DFT results

When ScHf2NbO8 (I-4, No. 82) is calculated with MACE-MPA-0 (machine-learned potential), the elastic constant C11 is 373.9 GPa, the elastic constant C12 is 133.0 GPa, the elastic constant C13 is 79.98 GPa, the elastic constant C33 is 292.5 GPa and the elastic constant C44 is 16.79 GPa.

When Ag2YInI6 (R3, No. 146) is calculated with PET-OMat-S (machine-learned potential), the elastic constant C11 is 22.17 GPa, the elastic constant C12 is 20.28 GPa, the elastic constant C13 is 15.07 GPa, the elastic constant C33 is 27.24 GPa, the elastic constant C44 is 2.88 GPa and the highest zone-centre vibration of the computed cell is 143.1 cm⁻¹.

We ran PET-MAD-S 1.6+D3(BJ) (machine-learned potential) on RaIn2Br6 (R3) and found that its elastic constant C11 is 15.19 GPa, its elastic constant C12 is 8.40 GPa, its elastic constant C13 is 4.75 GPa, its elastic constant C33 is 19.58 GPa and its elastic constant C44 is 1.78 GPa.

We ran SevenNet-l3i5 (machine-learned potential) on scheelite LuNbO4 (I41/a) (remark: doubtful: the cell is unstable against strain in DFT) and found that its elastic constant C11 is 268.1 GPa, its elastic constant C12 is 117.5 GPa, its elastic constant C13 is 76.64 GPa, its elastic constant C33 is 220.6 GPa and its elastic constant C44 is 34.20 GPa.

When Pd3CuIn2 (P4/mmm) is calculated with MACE-MPA-0 (machine-learned potential), the elastic constant C11 is 118.8 GPa, the elastic constant C12 is 119.7 GPa, the elastic constant C13 is 107.5 GPa, the elastic constant C33 is 150.1 GPa and the elastic constant C44 is 54.69 GPa.

When LaCu2Sn3 (P6/mmm, No. 191) is calculated with DFT (r2SCAN), the elastic constant C11 is 88.20 GPa, the elastic constant C12 is 64.13 GPa, the elastic constant C13 is 52.89 GPa, the elastic constant C33 is 134.5 GPa and the elastic constant C44 is -0.21 GPa.

When HfSiCSn (P3m1, No. 156) is calculated with MACE-MPA-0 (machine-learned potential) (remark: doubtful: the cell is unstable against strain in DFT), the elastic constant C11 is 112.5 GPa, the elastic constant C12 is 70.65 GPa, the elastic constant C13 is 55.79 GPa, the elastic constant C33 is 238.0 GPa and the elastic constant C44 is -61.01 GPa.

When La3Ge (Pm-3m, No. 221) is calculated with PET-MAD-S 1.6 (machine-learned potential), the elastic constant C11 is 38.00 GPa, the elastic constant C12 is 46.24 GPa and the elastic constant C44 is 14.20 GPa.

When Ti4MoCo5 (P4/mmm, No. 123) is calculated with SevenNet-0 (machine-learned potential), the elastic constant C11 is 158.4 GPa, the elastic constant C12 is 158.9 GPa, the elastic constant C13 is 163.3 GPa, the elastic constant C33 is 189.8 GPa and the elastic constant C44 is -82.02 GPa.

We ran PET-OMat-S (machine-learned potential) on BaSbSi (P-6m2) and found that its elastic constant C11 is 53.29 GPa, its elastic constant C12 is 61.42 GPa, its elastic constant C13 is 8.77 GPa, its elastic constant C33 is 44.55 GPa and its elastic constant C44 is 19.63 GPa.

When VAg (P4/nmm) is calculated with DFT (PBEsol) (remark: doubtful: the cell is unstable against strain in DFT), the elastic constant C11 is 292.9 GPa, the elastic constant C12 is 91.20 GPa, the elastic constant C13 is 114.6 GPa, the elastic constant C33 is 211.1 GPa and the elastic constant C44 is 16.08 GPa.

When Zr3Pb (P63/mmc, No. 194) is calculated with PET-OMAD-S (machine-learned potential) (remark: doubtful: the cell is unstable against strain in DFT), the elastic constant C11 is 88.44 GPa, the elastic constant C12 is 146.0 GPa, the elastic constant C13 is 65.84 GPa, the elastic constant C33 is 172.7 GPa and the elastic constant C44 is 29.48 GPa.

When Ag4SnSb (P4/mmm, No. 123) is calculated with PET-OMat-S (machine-learned potential), the elastic constant C11 is 67.86 GPa, the elastic constant C12 is 70.50 GPa, the elastic constant C13 is 58.23 GPa, the elastic constant C33 is 128.9 GPa and the elastic constant C44 is 23.27 GPa.

We ran PET-OMAD-S (machine-learned potential) on LaZnGa3 (I4mm, No. 107) and found that its elastic constant C11 is 90.54 GPa, its elastic constant C12 is 62.51 GPa, its elastic constant C13 is 48.04 GPa, its elastic constant C33 is 116.6 GPa and its elastic constant C44 is -2.25 GPa.

When NbTi3 (I4/mmm, No. 139) is calculated with PET-OMAD-S (machine-learned potential) (remark: doubtful: it relaxed to a cell whose proportions differ from the given one's by over 8%), the elastic constant C11 is 112.6 GPa, the elastic constant C12 is 123.4 GPa, the elastic constant C13 is 92.02 GPa, the elastic constant C33 is 187.4 GPa and the elastic constant C44 is 36.25 GPa.

When Zr4PdAu (I422, No. 97) is calculated with PET-OMAD-S (machine-learned potential), the elastic constant C11 is 142.3 GPa, the elastic constant C12 is 122.1 GPa, the elastic constant C13 is 90.16 GPa, the elastic constant C33 is 187.2 GPa and the elastic constant C44 is 31.38 GPa.